Simulation summary

DFT (r2SCAN) gives LaCa4 (space group R-3m) a closest Ca–Ca contact distance of 3.87 Å and a closest La–La contact distance of 3.87 Å.